Computed values

At the Boltzmann equation in r²SCAN level, LuLiS₂ (#166) shows a mean width of the phonons, as a share of their frequency, in r2SCAN at 300 K of 8.6 %.

At the Boltzmann equation in r²SCAN level, Ca4GdSe5 (I4/m) (temperature: 300) shows a mean width of the phonons, as a share of their frequency, in r2SCAN at 300 K of 0.7 %.

At the Boltzmann equation in r²SCAN level, Ag₂Ba₂Te₃ (#12) shows a mean width of the phonons, as a share of their frequency, in r2SCAN at 300 K of 9.8 %.

According to Boltzmann equation in r²SCAN, CuAg₂AsSe₄ (#82) has a mean width of the phonons, as a share of their frequency, in r2SCAN at 300 K of 11.4 %.

At the Boltzmann equation in r²SCAN level, Ni₃Li₂F₈ (#212) (temperature: 300) shows a mean width of the phonons, as a share of their frequency, in r2SCAN at 300 K of 1.6 % and a share of the lattice thermal conductivity that is tunnelling between modes at 300 K by the Boltzmann equation in r2SCAN of 10.34 %.

According to Boltzmann equation in r²SCAN, FeCu₂PbTe₄ (#121) has a mean width of the phonons, as a share of their frequency, in r2SCAN at 300 K of 1.7 %.

According to Boltzmann equation in r²SCAN, GaMnCuS₃ (#122) (temperature: 300) has a mean width of the phonons, as a share of their frequency, in r2SCAN at 300 K of 2.3 %.

According to Boltzmann equation in r²SCAN, NaInTiP₂O₁₂S (#9) has a mean width of the phonons, as a share of their frequency, in r2SCAN at 300 K of 22.3 %.

At the Boltzmann equation in r²SCAN+rVV10 level, GaScBr (#164) shows a mean width of the phonons, as a share of their frequency, in r2SCAN at 300 K of 1.6 %.

According to Boltzmann equation in r²SCAN, Ag2GeTeS2 (Imm2) has a mean width of the phonons, as a share of their frequency, in r2SCAN at 300 K of 10.3 %.

At the Boltzmann equation in r²SCAN level, Au₃K₃Sb₂ (#166) shows a mean width of the phonons, as a share of their frequency, in r2SCAN at 300 K of 23.0 %.

According to Boltzmann equation in r²SCAN, Tl2SiSe3 (P-1) has a mean width of the phonons, as a share of their frequency, in r2SCAN at 300 K of 12.2 %.

According to Boltzmann equation in r²SCAN, Y2PtSe (P63/mmc) (temperature: 300) has a mean width of the phonons, as a share of their frequency, in r2SCAN at 300 K of 1.1 % and a share of the lattice thermal conductivity that is tunnelling between modes at 300 K by the Boltzmann equation in r2SCAN of 2.36 %.

At the Boltzmann equation in r²SCAN level, Mg3NiO4 (Pm-3m) shows a mean width of the phonons, as a share of their frequency, in r2SCAN at 300 K of 0.8 %.

At the Boltzmann equation in r²SCAN level, TcCu₂Br₆ (#14) (temperature: 300) shows a mean width of the phonons, as a share of their frequency, in r2SCAN at 300 K of 5.6 % and a share of the lattice thermal conductivity that is tunnelling between modes in r2SCAN at 300 K of 14.69 %.

According to Boltzmann equation in r²SCAN, Ag₃Pd₆Te (#10) (temperature: 300) has a mean width of the phonons, as a share of their frequency, in r2SCAN at 300 K of 5.8 % and a share of the lattice thermal conductivity that is tunnelling between modes in r2SCAN at 300 K of 28.91 %.

According to Boltzmann equation in r²SCAN, BaRa₂O₃ (#164) has a mean width of the phonons, as a share of their frequency, in r2SCAN at 300 K of 13.8 %.

At the Boltzmann equation in r²SCAN level, orthorhombic chromium orthovanadate (temperature: 300) shows a mean width of the phonons, as a share of their frequency, in r2SCAN at 300 K of 0.6 % and a share of the lattice thermal conductivity that is tunnelling between modes at 300 K by the Boltzmann equation in r2SCAN of 0.76 %.

At the Boltzmann equation in r²SCAN level, Cu₄GeS₄ (#14) shows a mean width of the phonons, as a share of their frequency, in r2SCAN at 300 K of 8.0 %.

According to Boltzmann equation in r²SCAN, Ag3SnTe3 (R-3) (temperature: 300) has a mean width of the phonons, as a share of their frequency, in r2SCAN at 300 K of 25.9 %.

According to Boltzmann equation in r²SCAN, SnTl₂Te₃ (#62) has a mean width of the phonons, as a share of their frequency, in r2SCAN at 300 K of 9.4 %.

At the Boltzmann equation in r²SCAN level, Ag₂SiP₂ (#122) shows a mean width of the phonons, as a share of their frequency, in r2SCAN at 300 K of 14.2 %.

According to Boltzmann equation in r²SCAN, Sc₂MnS₄ (#227) has a mean width of the phonons, as a share of their frequency, in r2SCAN at 300 K of 1.3 %.

At the Boltzmann equation in r²SCAN level, V₂SnO₆ (#136) (temperature: 300) shows a mean width of the phonons, as a share of their frequency, in r2SCAN at 300 K of 3.5 % and a share of the lattice thermal conductivity that is tunnelling between modes at 300 K by the Boltzmann equation in r2SCAN of 12.75 %.

According to Boltzmann equation in r²SCAN, HgAg₂GeTeS₃ (#8) has a mean width of the phonons, as a share of their frequency, in r2SCAN at 300 K of 9.7 %.

According to Boltzmann equation in r²SCAN, YGd₃O₆ (#148) has a mean width of the phonons, as a share of their frequency, in r2SCAN at 300 K of 1.7 %.

According to Boltzmann equation in r²SCAN, Ga₂Ba₄O₇ (#14) has a mean width of the phonons, as a share of their frequency, in r2SCAN at 300 K of 10.3 %.

At the Boltzmann equation in r²SCAN level, AgGdTe₂ (#113) (temperature: 300) shows a mean width of the phonons, as a share of their frequency, in r2SCAN at 300 K of 6.0 % and a share of the lattice thermal conductivity that is tunnelling between modes at 300 K by the Boltzmann equation in r2SCAN of 15.78 %.

At the Boltzmann equation in r²SCAN level, zircon gadolinium vanadate shows a mean width of the phonons, as a share of their frequency, in r2SCAN at 300 K of 2.0 %.

At the Boltzmann equation in r²SCAN+rVV10 level, Ag2CO3 (P21/m) (remark: relaxed again to an a axis 10% shorter than its try's) shows a mean width of the phonons, as a share of their frequency, in r2SCAN at 300 K of 9.1 %.

According to Boltzmann equation in r²SCAN, AcNaS₂ (#141) has a mean width of the phonons, as a share of their frequency, in r2SCAN at 300 K of 9.7 %.

At the Boltzmann equation in r²SCAN level, Ag₂SiS₃ (#14) shows a mean width of the phonons, as a share of their frequency, in r2SCAN at 300 K of 16.6 %.